First-principles data

Within r²SCAN+rVV10, a (110)-oriented chalcopyrite lithium aluminum telluride surface is found to have an ionization potential of 5.95 eV.

a (101̄)-oriented La₂B₄O₉ surface in No. 2 was studied in r2SCAN meta-GGA, where its ionization potential equals 7.10 eV.

Within r2SCAN meta-GGA, a (110)-oriented Hf₂TiO₆ surface in No. 136 is found to have an ionization potential of 7.75 eV.

Within r2SCAN meta-GGA, a (0001)-oriented ScSiSe₃ surface in No. 162 is found to have an ionization potential of 6.44 eV.

Within r2SCAN meta-GGA, a (210)-oriented orthorhombic Y₂TiO₅ surface in No. 62 is found to have an ionization potential of 6.58 eV.

Within r2SCAN meta-GGA, a (001)-oriented Cs₄Ca₃F₁₀ surface in No. 139 is found to have an ionization potential of 6.39 eV.

Within r2SCAN meta-GGA, the (201) surface of La2Be2GeO7 in P-421m is found to have an ionization potential of 5.85 eV.

Within r2SCAN meta-GGA, a (001)-oriented Na₂BaTa₂O₇ surface in No. 139 is found to have an ionization potential of 5.42 eV.

Within r2SCAN meta-GGA, a (010)-oriented LiBiSiO₄ surface in No. 33 is found to have an ionization potential of 6.65 eV.

Within r2SCAN meta-GGA, a (010)-oriented boron oxide-II surface is found to have an ionization potential of 8.26 eV.

a (100)-oriented Cu₂ZnSnTe₂Se₂ surface in No. 5 was studied in r²SCAN+rVV10, where its ionization potential equals 4.85 eV.

a (100)-oriented Rb₂SnTe₅ surface in No. 140 was studied in r²SCAN+rVV10, where its ionization potential equals 4.92 eV.

a (001)-oriented USe₂Cl₂ surface in No. 12 was studied in r²SCAN+rVV10, where its ionization potential equals 5.87 eV.

a (100)-oriented palladium phosphide sulfide surface in No. 60 was studied in r²SCAN+rVV10, where its ionization potential equals 5.89 eV.

Within r²SCAN+U+rVV10, a (110)-oriented beta-copper tetraborate surface is found to have an ionization potential of 7.54 eV.

a (001)-oriented thorium triselenide surface in No. 11 was studied in r²SCAN+rVV10, where its ionization potential equals 6.31 eV.

a (010)-oriented Ga₃SiCN₃ surface in No. 6 was studied in r²SCAN+rVV10, where its ionization potential equals 4.87 eV.

The (001) surface of Tl2ZrTe3 in P21/m was studied in r²SCAN+rVV10, where its ionization potential equals 4.01 eV.

Within r2SCAN meta-GGA, a (100)-oriented GaMo₄Se₄S₄ surface in No. 216 is found to have an ionization potential of 5.34 eV.

a (121)-oriented YMoO₃ surface in No. 62 was studied in r2SCAN meta-GGA, where its ionization potential equals 3.45 eV.

a (0001)-oriented MgBe₂P₂ surface in No. 164 was studied in r2SCAN meta-GGA, where its ionization potential equals 4.77 eV.

Within r2SCAN meta-GGA, a (110)-oriented HfSi₂₆C₂₇ surface in No. 216 is found to have an ionization potential of 5.64 eV.

a (0001)-oriented CaAl₂As₂O₇ surface in No. 155 was studied in r2SCAN meta-GGA, where its ionization potential equals 5.32 eV.

Within r2SCAN meta-GGA, a (210)-oriented KBaAsO₄ surface in No. 62 is found to have an ionization potential of 6.14 eV.